{"compound": "rhombohedral lithium niobate", "space_group": "R3c", "system": "+3% biaxial strain in the (11-20) plane, other dimensions held", "method": "PET-OMat-S (machine-learned potential)", "strain energy Es [meV/atom]": 13.89, "average in-plane normal stress (+ tensile, − compressive) [GPa]": 6.159}
{"compound": "Fe3RuSi4", "space_group": "R3", "system": "+0.5% biaxial strain in the (0001) plane", "method": "PBE", "strain energy Es [meV/atom]": 0.736, "average in-plane normal stress (+ tensile, − compressive) [GPa]": 2.145}
{"compound": "ScCuCs2Cl6", "space_group": "P-3m1", "system": "-1.5% biaxial strain in the (11-20) plane, other dimensions held", "method": "PBEsol", "strain energy Es [meV/atom]": 2.603, "average in-plane normal stress (+ tensile, − compressive) [GPa]": -0.805}
{"compound": "NiPdPtCo", "space_group": "Cmmm", "system": "+1% uniaxial strain along [001]", "method": "EAM (force field)", "strain energy Es [meV/atom]": 0.627, "stress along the uniaxial loading direction (positive for tension) [GPa]": 1.543}
{"compound": "cesium tin(IV) iodide (Cs2SnI6)", "space_group": "Fm-3m", "system": "-0.5% biaxial strain in the (110) plane", "method": "PBE+D3", "strain energy Es [meV/atom]": 0.173, "average in-plane normal stress (+ tensile, − compressive) [GPa]": -0.123}
{"compound": "SnGe2Te3", "space_group": "P-3m1", "system": "+1% biaxial strain in the (0001) plane", "method": "PBE", "strain energy Es [meV/atom]": 1.429, "average in-plane normal stress (+ tensile, − compressive) [GPa]": 0.790}
{"compound": "ZnCd2SeTe2", "space_group": "P3m1", "system": "-0.75% biaxial strain in the (0001) plane", "method": "Stillinger-Weber (force field)", "strain energy Es [meV/atom]": 0.993, "average in-plane normal stress (+ tensile, − compressive) [GPa]": -0.708}
{"compound": "BST50 (BaSrTi2O6)", "space_group": "I4mm", "system": "+4.5% shear strain between [001] and [100]", "method": "PBE", "remark": "doubtful: the reference from which the result counts may be unsound", "strain energy Es [meV/atom]": 5.468}
{"compound": "CdHgSe2", "space_group": "P-4m2", "system": "-4.5% biaxial strain in the (001) plane", "method": "Stillinger-Weber (force field)", "strain energy Es [meV/atom]": 29.66, "average in-plane normal stress (+ tensile, − compressive) [GPa]": -3.912}
{"compound": "In2AlScN4", "space_group": "P2/m", "system": "-1% biaxial strain in the (001) plane", "method": "PBEsol", "strain energy Es [meV/atom]": 3.309, "average in-plane normal stress (+ tensile, − compressive) [GPa]": -4.601}
{"compound": "Sn4As3", "space_group": "R-3m", "system": "+2.4% uniaxial strain along [1-100]", "method": "PBEsol", "strain energy Es [meV/atom]": 3.090, "stress along the uniaxial loading direction (positive for tension) [GPa]": 1.666}
{"compound": "ordered Zr0.5Ti0.5O2", "space_group": "Cm", "system": "+0.8% uniaxial strain along [010]", "method": "rigid-ion Morse (force field)", "strain energy Es [meV/atom]": 0.684, "stress along the uniaxial loading direction (positive for tension) [GPa]": 2.058}
{"compound": "Al3NPAs", "space_group": "P3m1", "system": "-0.8% biaxial strain in the (0001) plane", "method": "CHGNet 0.3.0+D3(BJ) (machine-learned potential)", "remark": "doubtful: it relaxed to a cell whose proportions differ from the given one's by over 8%", "strain energy Es [meV/atom]": 0.258, "average in-plane normal stress (+ tensile, − compressive) [GPa]": -0.373}
{"compound": "ordered Mg0.5Zn0.5O", "space_group": "Cm", "system": "+1.5% uniaxial strain along [100], other dimensions held", "method": "rigid-ion Morse (force field)", "strain energy Es [meV/atom]": 1.355, "stress along the uniaxial loading direction (positive for tension) [GPa]": 2.430}
{"compound": "Mg10ZnPb", "space_group": "P-62m", "system": "+1.5% biaxial strain in the (0001) plane", "method": "SevenNet-0 (machine-learned potential)", "strain energy Es [meV/atom]": 1.204, "average in-plane normal stress (+ tensile, − compressive) [GPa]": 0.583}
{"compound": "ordered GeS0.5Se0.5", "system": "two-dimensional (2D) nanosheet, +4.8% biaxial strain in its plane", "method": "PET-MAD-S 1.6 (machine-learned potential)", "remark": "doubtful: it relaxed to a cell whose proportions differ from the given one's by over 8%", "strain energy Es [meV/atom]": 22.71, "average in-plane stress (tensile positive) [N/m]": 1.548}
{"compound": "SnBaCs2I6", "space_group": "P4/m", "system": "-1% biaxial strain in the (001) plane", "method": "PBEsol", "strain energy Es [meV/atom]": 1.036, "average in-plane normal stress (+ tensile, − compressive) [GPa]": -0.332}
{"compound": "Y2C2IBr", "system": "two-dimensional (2D) nanosheet, +1% uniaxial strain along a shortest lattice vector", "method": "CHGNet 0.3.0 (machine-learned potential)", "strain energy Es [meV/atom]": 0.158, "uniaxial stress as force per unit width (positive for tension) [N/m]": 0.210}
{"compound": "GaB2P3", "space_group": "Cmc21", "system": "+2.4% biaxial strain in the (100) plane", "method": "CHGNet 0.3.0 (machine-learned potential)", "strain energy Es [meV/atom]": 6.790, "average in-plane normal stress (+ tensile, − compressive) [GPa]": 2.961}
{"compound": "ordered Zr0.75Ti0.25O2", "space_group": "C222", "system": "-2.25% biaxial strain in the (100) plane, other dimensions held", "method": "rigid-ion Morse (force field)", "strain energy Es [meV/atom]": 18.27, "average in-plane normal stress (+ tensile, − compressive) [GPa]": -10.06}
{"compound": "CoNiGeSi", "space_group": "P21", "system": "-3% biaxial strain in the (010) plane", "method": "MACE-MPA-0 (machine-learned potential)", "strain energy Es [meV/atom]": 18.74, "average in-plane normal stress (+ tensile, − compressive) [GPa]": -8.727}
{"compound": "boron antimonide (BSb)", "system": "two-dimensional (2D) nanosheet, +1% biaxial strain in its plane", "method": "PBEsol", "strain energy Es [meV/atom]": 4.790, "average in-plane stress (tensile positive) [N/m]": 1.256}
{"compound": "ordered Ge0.5Si0.5O2", "space_group": "Cmmm", "system": "+1.5% uniaxial strain along [100], other dimensions held", "method": "PET-MAD-S 1.6+D3(BJ) (machine-learned potential)", "strain energy Es [meV/atom]": 3.330, "stress along the uniaxial loading direction (positive for tension) [GPa]": 8.196}
{"compound": "SnTaBa2O6", "space_group": "P4/mmm", "system": "+3.6% biaxial strain in the (001) plane, other dimensions held", "method": "SevenNet-l3i5 (machine-learned potential)", "strain energy Es [meV/atom]": 31.81, "average in-plane normal stress (+ tensile, − compressive) [GPa]": 8.820}